Calculated properties

When Mg-doped Pbcn HfO2 (3.12 cat.% Mg) with compensating O vacancies on 1.56% of O sites (epitaxially strained to the (001) plane of the polar phase at -3% biaxial strain, in its own lowest-energy orientation, single Hf31MgO63 SQS) is calculated with DFT-LDA (remark: not checked against measurements), the shortest pseudocubic lattice parameter is 4.826 Å, the intermediate edge length of the pseudocubic cell is 5.019 Å and the longest pseudocubic lattice parameter is 5.720 Å. We ran DD-PBE0 on HSE06 geometries on the (Ga_Si + Al_Si) complex in Si (-1 charge state, S = 1/2, near-C3v symmetry) and found that its total spin-up minus spin-down population of the Al atoms is 0.23 electrons, its total spin-up minus spin-down population of the Ga atoms is 0.25 electrons and its total spin-up minus spin-down population of the Si atoms is 0.52 electrons. We ran RPBE ΔSCF on r2SCAN+rVV10 geometries on a Hf atom (in Cl3Hf; bonded to 3 Cl, and to 4 Si and 3 Co of the surface) of reacted HfCl4 (split into Cl3Hf (on Co and Si) and Cl (on Co and Si)) on bare CoSi2(111), ending in a Si-Co-Si trilayer (coverage 0.91 per nm²) (remark: not checked against measurements; other products may be lower; less sure for a transition metal in a compound) and found that its Hf 4f7/2 chemical shift from hafnium bonded to 4 Cl in the free HfCl4 molecule, vacuum-referenced by adding the adsorbate-free surface's work function is -3.33 eV. We ran HSE06 on r2SCAN geometries on an O atom (bonded to 3 Ga; 2.69 Å from the defect) at an O vacancy holding two H (charge +2; as one H on metal and a hydroxyl; the missing O was bonded to 3 Ga; nearest metals Ga at 1.8 Å, Ga at 1.9 Å, Ga at 2.2 Å, Ga at 2.8 Å and Ga at 2.9 Å) in Ga2O3 in the amorphous phase (remark: such values missed their lab check; a learned potential made the glass) and found that its ¹⁷O quadrupole coupling constant (C_Q) is 5.84 MHz. We ran PBEsol (partly with r2SCAN force constants) + T-matrix and Boltzmann transport on P_Ga in GaSb (gallium antimonide) (defect charge q = 0, n_def = 1 × 10^20 cm^-3, T = 300 K, RTA solution) (remark: the same calculation in r2SCAN missed its lab check; rough, as its electronic state depends on the k-points; the host's gap nearly or wholly closes in this functional; the force constants are rough) and found that its phonon frequency f_50 at 50% of the accumulated κph is 1.4 THz and its phonon mean-free-path threshold below which 50% of heat conduction occurs is 68 nm. When cyclo[CH2CH2CH2CHCH]* → cyclo[CH2CH2CHCHCH]* + H* on the Si-terminated (110) surface of Mo5Si3 is calculated with optB88-vdW//rev-vdW-DF2 (remark: not checked against measurements), the ΔE_rxn (species adsorbed separately) is 0.38 eV. When the short-circuited Mo(110)/Pca2_1-Hf0.5Zr0.5O2(001)/Mo(110) heterostructure (8 cation planes thick, ordered alloy, bcc Mo strained to fit the film, abrupt single-domain model, polarization counted from cubic fluorite, with 1 O removed for each outermost cation at its top interface, polarized away from the top interface) is calculated with LDA on r2SCAN+rVV10 geometries (remark: not checked against measurements), the electric field across the film thickness (negative when opposing the polarisation) is 0.8 MV/cm. We ran LC-ωPBE-D3(BJ)/SMD//B3LYP-D4 on the reaction CH3C(O)OOH + Ge(OH)(GeH3)2(SiH3) → CH3COOH + Ge(OH)(GeH3)(SiH3)(OGeH3) in aqueous solution (1 M undissociated species in pure water, implicit solvent only) (remark: checked against only a few measurements) and found that its free energy of reaction ΔGr (T = 25 °C) is -364.1 kJ mol⁻¹. When wurtzite Al0.67Sc0.33N in which Be replaces 12.5% of the cations and 4.17% of the N sites are left vacant for charge compensation (fully relaxed, one Al26Sc16Be6N46 SQS, lowest unconstrained polarization switching pathway found for 48 f.u.) is calculated with HSE06 on r2SCAN+rVV10 geometries (remark: not checked against measurements), the ferroelectric switching energy barrier is 42.8 meV per formula unit. When a zirconium adatom on molybdenum (110) is calculated with r2SCAN+rVV10, the nearest-neighbour distance to Mo at the preferred adsorption site is 2.63 Å, the zad − z_top(clean) at the lowest-energy site is 2.08 Å, the QTAIM (Bader) charge at the minimum-energy site is 0.80 e and the adatom local spin magnetic moment, magnitude, by Hirshfeld analysis at the energetically most favourable site is 0.64 μB. We ran r2SCAN+rVV10 on AlEt3 adsorbed on fluorinated monoclinic HfO2(-111), with 18.3 F per nm² (undissociated, 0.76 molecules/nm²) (remark: not checked against measurements; partly dissociated, with a bond stretched by over 18%; counts from the monomer, though the vapour can be largely dimers; the surface is metastable, as it has a lower form; a bond of the surface opens) and found that its Ead (negative values indicate attraction to the surface) is -1.26 eV. We ran ωB97X-D3(BJ) on gaseous RhMeCl⁻ (triplet, anion of: chloro(methyl)rhodium) and found that its Hirshfeld charge on Rh is -0.02 e, its q_Hirshfeld(CH₃) is -0.44 e, its Hirshfeld charge on Cl is -0.55 e, its Hirshfeld spin density on Rh is 1.87, its CH3 spin population (Hirshfeld) is 0.06 and its Hirshfeld spin density on Cl is 0.07.